First-principles data

Pt8SbP2 (C2/m) / r2SCAN / ⟨dNN⟩ (Pt site, 2-fold coordination): 2.462 Å